Calculated properties

(111) slab in vacuum with 5 cation layers cleaved from bulk cubic HfO₂ (space group P4̄3m), at -6% biaxial strain, bare, held to its symmetry / r2SCAN+rVV10 (remark: not checked against measurements; keeps its phase only while its symmetry is held; the k-mesh can miss a band edge) / ionisation energy of the positively polarised face 7.24 eV / ionization potential (IP) of the negative polar face 7.56 eV / electron affinity χ of the positively poled surface 2.79 eV / electron affinity E_vac − EC on the side with negative bound polarization charge 3.11 eV / calculated bandgap energy (counting any surface states) 4.5 eV
unsupported (111) nanosheet comprising 2 cationic layers of orthorhombic Pca21-ZrO₂, P ∥ c, F⁻(ads) on the P+ face and substitutional F_O on the P− face, 1 of each per 46 Å² cell / HSE06 on r2SCAN+rVV10 geometries (remark: not checked against measurements; the k-mesh can miss a band edge) / ionisation energy of the positively polarised face 8.34 eV / ionization potential (IP) of the negative polar face 7.71 eV / electron affinity χ of the positively poled surface 3.00 eV / electron affinity E_vac − EC on the side with negative bound polarization charge 2.37 eV / calculated bandgap energy (counting any surface states) 5.3 eV
a free-standing (112) film of 8 cation layers cut from tetragonal (P42/nmc) Hf0.5Zr0.5O2, indexed on a 3.6 × 3.6 × 5.2 Å cell, Hf and Zr in alternate planes, with 3 NH3 taken up on each face per 37 Å² cell / r2SCAN+rVV10 (remark: not checked against measurements; it may have no barrier to the lower form; some molecules are loosely bound and turn easily; sensitive to the arrangement of H; only metastable; the k-mesh can miss a band edge) / E_vac − E_VBM averaged over both surfaces 4.86 eV / electron affinity averaged over both surfaces 0.89 eV / calculated bandgap energy (counting any surface states) 4.0 eV